Within rev-vdW-DF2, CH3CH* + O* → CH2CH* + OH* on W(110) (remark: not checked against measurements) is found to have a reaction energy (each species adsorbed separately) of 0.48 eV.
Cu on Ga's site in zinc-blende GaP in F-43m was studied in r2SCAN with HSE06 band edges (remark: a charge may not be stable; less sure for a partly filled d or f shell; this method missed its lab check), where its transition level above valence band (0/-1) equals 0.22 eV and its transition level below conduction band (0/-1) equals 2.04 eV. When GaP (F-43m) is measured, the defect level above the valence band is 580 meV (for Cu, acceptor) and the defect level above the valence band is 0.68 eV (for Cu, acceptor).
Within HSE06 on r2SCAN+rVV10 geometries, CaTiO3 (structure type: defect pyrochlore) (at zero stress) (remark: not checked against measurements; the defect-pyrochlore cell's phonons weren't tested) is found to have an energy relative to the perovskite phase of 1838.2 meV per formula unit.
thermal ALD of Ni2Si on Ni-terminated δ-Ni2Si(100) (axes b < a < c) from Ni(iPr-dad)2, then SiH4, then H2 (doses: 10 Pa for 2 s then 100 Pa for 10 s then 100 Pa for 10 s, with 5 s purges, iPr-dad: 1,4-diisopropyl-1,4-diazabutadiene) was studied in a mean-field microkinetic model on rev-vdW-DF2 (worse than guessing on published processes) (remark: this model missed its lab check; growth from the precursor alone may be false; the model has no sink for the precursor's carbon, so any that stays limits growth; saturation is unsure, as dense layers rebuild the surface; self-limited growth, off the film's composition), where its net Ni growth per cycle (300 °C) equals 4.8 atoms/nm², its net Si growth per cycle (300 °C) equals 9.7 atoms/nm², its net Ni growth per cycle (400 °C) equals 1.7 atoms/nm² and its net Si growth per cycle (400 °C) equals 3.4 atoms/nm².
Within a collision-limit estimate on ωB97M(2)//PBE0-D3(BJ), the gas-phase reaction BiH2(tBu) → BiH2 + tBu (remark: not checked against measurements) is found to have a log10 of an upper bound on the high-pressure rate constant in s⁻¹ (200 °C) of -1.0, a log10 of an upper bound on the high-pressure rate constant in s⁻¹ (300 °C) of 2.4 and a log10 of an upper bound on the high-pressure rate constant in s⁻¹ (400 °C) of 4.8.
The reaction O-Hf(C5H5)(NMe2)2* + iPrOH → O-Hf(C5H5)(NMe2)(OiPr)* + HNMe2 (co-reactant's ligand exchange; following O-H* + HfCp(NMe2)3 → O-Hf(C5H5)(NMe2)2* + HNMe2; the grafted Hf is bonded to one O of the surface) on α-cristobalite SiO2(101) surface with a single-silanol density of 4.9 nm⁻² (in-plane supercell area 1.63 nm²) was studied in r2SCAN+rVV10 (remark: not checked against measurements), where its adsorption energy before reaction (negative if bound) equals -0.95 eV and its reaction energy (from the separated reactants to the separated products, at the best site found) equals -0.87 eV.
the gas-phase dissociation SiCl3(OMe)⁻ → SiCl3 + OCH3⁻ was studied in ωB97M-V//ωB97X-D3(BJ) (remark: not checked against measurements), where its dissociation energy at 0 K equals 3.88 eV.
Within rev-vdW-DF2, an ordered monolayer of the thiol C6H6S (R-SH → RS* + ½ H2, R = phenyl) on bare Pt(111) substrate (4.28 × 10¹⁴ molecules/cm², 2 per cell) (remark: this kind of calculation missed its lab check; such changes were mostly too negative) is found to have a change in work function on coating of -2.23 eV.
Within transition-state theory on r2SCAN+rVV10, the reaction Si-O + HF → Si-F + H-O of one molecule with one Si-O bond in Al2SiO5 in the amorphous state (one representative site, d(Si–O) = 1.63 Å, ∠Si–O–Si = 170°, attacked Si bound to 4 O, leaving O to 2 Si) (remark: not checked against measurements; a learned potential made the glass; other bonds change too; the search is unsure in glasses with a metal; the highest of 2 saddles; rough, as the saddle's unstable mode wasn't resolved; no tunnelling or back reaction) is found to have a log10 of the rate per bond in s⁻¹ (in equilibrium with the gas at 1 bar, 400 °C) of -1.8 and a log10 of the rate per bond in s⁻¹ (in equilibrium with the gas at 1 bar, 900 °C) of 1.2.
the cleavage of the Si–Si bond in the Si cluster model SiH2(OH)-SiH(SiH3)2 by aqueous F⁻ (3 added explicit waters, c(etchant) = 1 mol/L, along the associative path) was studied in LC-ωPBE-D3(BJ)/SMD//B3LYP-D4 (remark: this method missed its lab check), where its Gibbs energy barrier at 25 °C (largest rise from the reactants or any minimum reached first) equals 57.1 kJ/mol and its log10 of the Eyring rate per bond in s⁻¹ (25 °C, 1 mol/L of etchant) equals 2.8.
Within r2SCAN+rVV10, baddeleyite-type (P21/c) HfO2 with Si substituting 6.25% of the cations and uncompensated vacancies on 3.12% of the O sites (fully relaxed, single Hf30Si2O62 SQS) is found to have a density of 9.756 g/cm³ and an effective polar phonon frequency of 346 cm-1.
An O atom (bonded to 3 Ga; to 4 Ga without the defect; 3.44 Å from the defect) at an O vacancy (charge 0; the missing O was bonded to 3 Ga; nearest metals Ga at 1.5 Å, Ga at 1.6 Å, Ga at 2.2 Å, Ga at 3.4 Å and Ga at 3.5 Å) in Ga2O3 in the amorphous state was studied in r2SCAN (remark: such values missed their lab check; a learned potential made the glass; the sign means little, as η is near 1), where its quadrupole coupling C_Q of ¹⁷O equals 4.11 MHz and its field-gradient asymmetry η equals 0.91.
An O atom (bonded to 1 In, 1 Ga and 1 Zn; 3.10 Å from the defect) at an O vacancy holding one H (charge +1; as H on metal; the missing O was bonded to 2 In, 1 Ga and 1 Zn; nearest metals Ga at 1.8 Å, Zn at 2.2 Å, In at 2.6 Å, In at 2.8 Å and Ga at 3.3 Å) in melt-quenched amorphous InGaZnO4 (quench rate 270 K/ps) was studied in r2SCAN (remark: such values missed their lab check; a learned potential made the glass), where its quadrupole coupling C_Q of ¹⁷O equals 5.65 MHz and its field-gradient asymmetry η equals 0.15.
MoCp(CO)(NO) adsorbed on Mo(110) was studied in rev-vdW-DF2, where its shortest bond from adsorbate Mo to surface Mo equals 2.60 Å, its shortest bond from adsorbate C to surface Mo equals 2.16 Å, its shortest bond from adsorbate O to surface Mo equals 2.08 Å, its shortest bond from adsorbate N to surface Mo equals 2.00 Å, its longest Mo-C bond length within the adsorbate equals 2.37 Å and its longest C-C bond length within the adsorbate equals 1.43 Å.
polar orthorhombic (Pca21) ZrO2 with Y on 18.8% of the cation sites and compensating vacancies on 4.69% of the O sites (stress-free, one quasi-random Zr26Y6O61 cell) was studied in HSE06 (remark: not checked against measurements; the polar phase is strongly distorted; a more distorted form of the stress-free polar phase is lower), where its calculated band gap (counting any defect levels) equals 5.06 eV.
Within ωB97M(2)//PBE0-D3(BJ), the gas-phase reaction TiCl3(NHEt) → TiCl3(NH2) + C2H4 (remark: not checked against measurements) is found to have an activation enthalpy at 298 K (one step) of 296.5 kJ/mol.
oxygen vacancy near the Al2O3/Al0.25Ga0.75N(0001) interface (Al0.25Ga0.75N(000-1)/a-Al2O3, N face, interface 2, 1.1 Å into a-Al2O3, site coordinated by 3 Al) was studied in HSE06 (remark: one site in one model; the defect moves or rebonds away from this site), where its net spin moment (charge state -2) equals 0.00 μB and its shortest distance across the vacancy, Al-Al (charge state -2) equals 3.00 Å.
Na3AgIn2 in Fd-3m, #227 (geometry optimized at the r²SCAN level) was studied in HSE06, where its mean Fermi velocity equals 4.56 ×10⁵ m/s.
gaseous PdCl2⁺ (quartet, cation of: palladium dichloride) was studied in ωB97X-D3(BJ), where its Pd-Cl distance (center to ligand) equals 2.186 Å and its Cl-Pd-Cl angle equals 180 degrees.
Within harmonic transition-state theory on RPBE//rev-vdW-DF2, the dissociation step *Hf(NH2)I2 → *HfI2 + *NH2 on the (100) facet of HfN terminated by both Hf and N (remark: the program warned about an electronic state) is found to have a log10 of the backward rate constant in s⁻¹ (300 °C, per site at unit coverages) of 9.2.
InP in F-43m, #216 (relaxed [111] tensile loading at a fixed hydrostatic pressure of −2 GPa, stress and strain measured from equilibrium at that pressure) was studied in RPBE (remark: not checked against measurements), where its ideal tensile strength (first peak of the true stress) equals 6.96 GPa and its engineering tensile strain at the peak stress equals 12.5 %.
Within r2SCAN+rVV10, B3-type AlN with Sc at 16.7% cation-site occupancy (fully relaxed, single Al40Sc8N48 SQS) is found to have a lattice constant a of 4.448 Å.
Within CCSD(T)//ωB97X-D3(BJ), the gas-phase ion-pair formation e⁻ + B2(OH)4 → HOBB(OH)2⁺ + OH⁻ + e⁻ (parent molecule: tetrahydroxydiboron) (remark: not checked against measurements; a structure keeps a stray imaginary mode) is found to have a thermochemical threshold energy at 0 K of 10.70 eV.
Within HSE06+D3(BJ)//r2SCAN+rVV10, Ni_4 cluster on the clean m-HfO2(-111) surface (putative global minimum, unreacted with the surface) (remark: the same calculation in r2SCAN+rVV10 missed its lab check; rests on an intact structure that is metastable against reacting with the surface) is found to have a binding energy per atom against isolated adatoms (positive if bound) of 0.79 eV.